Calculated properties

reaction Ti(N(CH3)2)2Cl* + AlH(CH3)2Cl* → TiH(N(CH3)2)2Cl* + Al(CH3)2Cl* on Al-terminated γ-TiAl(110) by harmonic transition-state theory on optB88-vdW//rev-vdW-DF2 (remark: the same calculation in rev-vdW-DF2 missed its lab check on barriers; the barrier may be far too high, as the path may not begin at the reactant's lowest pose) → log10(k_rev/s⁻¹) at 300 °C, per site at unit coverages 2.2
the reaction I2* → 2 I* on Si-terminated PtSi(011) (axes b < a < c) by harmonic transition-state theory on optB88-vdW//rev-vdW-DF2 (remark: the same calculation in rev-vdW-DF2 missed its lab check on barriers; no saddle, as the path falls straight to the products; a reactant or product has no intact minimum) → log10(k_rev/s⁻¹) at 300 °C, per site at unit coverages 5.5